[LDA] Ta7Mo (No. 123): volume = 17.0 Å³ per atom
[LDA] CuSiP2 (No. 122): formation energy = -0.15 eV per atom
[r2SCAN] NbVAl (No. 74): formation energy = -0.25 eV per atom
[MACE-MPA-0 (machine-learned potential)] LaSiGe (No. 191): bulk modulus = 72 GPa